| compound | system | functional | remark | energy relative to AbC AbC stacking [meV per unit cell] | interlayer spacing between the facing atomic planes [Å] | electrostatic potential step (vacuum above minus below) [mV] |
|---|---|---|---|---|---|---|
| a bilayer of ZrSSe (S-Zr-Se from the bottom) with its upper layer shifted 5/6 of the cell's long diagonal from AbC CaB stacking | sites lettered from the bottom, anions in capitals, AbC AbC is at 1/3 | r2SCAN+rVV10 | not checked against measurements | 54.24 | 3.423 | -149.2 |